VCrPt₄ (No. 47) by GGA-PBEsol -> density of states within about 0.2 eV of the Fermi level 0.766 states/eV per atom, spin polarisation near the Fermi level 10.38 %, shear modulus (Hill average) 136.6 GPa, Young's modulus (Hill average) 349.8 GPa, largest spin moment on one atom 0.927 μB, Poisson's ratio (Hill average) 0.281
CsO2F2 (C2/m) by GGA-PBEsol (remark: doubtful: the average over energy may be far from the value at the Fermi level itself, and can even change the other way) -> density of states within about 0.2 eV of the Fermi level 1.077 states/eV per atom